DFT results

[HSE06 on r2SCAN geometries] amorphous InGaZnO4 (cooled at 3 K/ps), O atom (bonded to 2 Ga and 1 Zn; 2.60 Å from the defect) at interstitial H (charge -1; as H on metal; nearest metals Ga at 1.7 Å, Zn at 1.8 Å, Ga at 2.5 Å, In at 2.9 Å and In at 3.2 Å) (remark: such values missed their lab check; a learned potential made the glass; usually not the lowest form at this charge): quadrupole coupling C_Q of ¹⁷O = -3.35 MHz